Ag2In2SnSb (R3m) | PBEsol | heat of formation: 0.00 eV atom⁻¹
CaCu2Al (R-3m) | SevenNet-l3i5 (machine-learned potential) | heat of formation: -0.24 eV atom⁻¹